First-principles data

double perovskite La₂MgPtO₆
functional: Boltzmann equation in r²SCAN
Tr(κL)/3 at 300 K from DFT (r2SCAN) and the Boltzmann transport equation: 5.03 W/m·K
r2SCAN Boltzmann-transport lattice thermal conductivity anisotropy (highest/lowest direction) at 300 K: 1.30
lowest directional κL at 300 K (r2SCAN, phonon BTE): 4.26 W/m·K

Sr₂MgH₆ (space group P3̄m1)
functional: r²SCAN+rVV10
formation enthalpy: -0.6 eV/atom